Computed values

With MACE-MPA-0 (machine-learned potential), we obtain for Ag2HgSiSe4 [Pmn2_1, no. 31] (remark: without LO-TO splitting) a highest-frequency Γ mode without LO–TO splitting of 372 cm^-1.
With DFT-LDA, we obtain for Sn2PbSi [P-6m2] a lowest ω_opt(Γ) (< 0 if imaginary) of 23.21 cm^-1.